First-principles data

1. beta-Li<sub>3</sub>VO<sub>4</sub>: r2SCAN NLO coefficient d<sub>powder</sub> 1.52 pm/V, maximum second-order NLO coefficient d for co-polarized fundamental and SH waves 2.17 pm/V, Miller's delta 0.172 pm/V
2. orthorhombic BaSrY<sub>4</sub>O<sub>8</sub> (Pmc2<sub>1</sub>, No. 26): r2SCAN NLO coefficient d<sub>powder</sub> 0.07 pm/V, maximum second-order NLO coefficient d for co-polarized fundamental and SH waves 0.16 pm/V, Miller's delta 0.003 pm/V
3. hexagonal La<sub>3</sub>AgSiS<sub>7</sub> (P6<sub>3</sub>, No. 173): r2SCAN NLO coefficient d<sub>powder</sub> 2.45 pm/V, maximum second-order NLO coefficient d for co-polarized fundamental and SH waves 2.90 pm/V, Miller's delta 0.015 pm/V
4. alpha-HC(NH<sub>2</sub>)<sub>2</sub>SnI<sub>3</sub> (Amm2, No. 38): r2SCAN NLO coefficient d<sub>powder</sub> 65.8 pm/V, maximum second-order NLO coefficient d for co-polarized fundamental and SH waves 84.5 pm/V, Miller's delta 0.408 pm/V
5. orthorhombic La<sub>2</sub>Hf<sub>2</sub>O<sub>7</sub> (Cmc2<sub>1</sub>, No. 36): r2SCAN NLO coefficient d<sub>powder</sub> 0.46 pm/V, maximum second-order NLO coefficient d for co-polarized fundamental and SH waves 0.94 pm/V, Miller's delta 0.013 pm/V
6. hexagonal BiTeCl (P6<sub>3</sub>mc, No. 186): r2SCAN NLO coefficient d<sub>powder</sub> 10.4 pm/V, maximum second-order NLO coefficient d for co-polarized fundamental and SH waves 23.7 pm/V, Miller's delta 0.027 pm/V
7. tetragonal MgInAlTe<sub>4</sub> (I-4, No. 82): r2SCAN NLO coefficient d<sub>powder</sub> 44.0 pm/V, maximum second-order NLO coefficient d for co-polarized fundamental and SH waves 60.1 pm/V, Miller's delta 0.196 pm/V
8. tetragonal CaSiN<sub>2</sub> (I-42d, No. 122): r2SCAN NLO coefficient d<sub>powder</sub> 4.57 pm/V, maximum second-order NLO coefficient d for co-polarized fundamental and SH waves 6.25 pm/V, Miller's delta 0.095 pm/V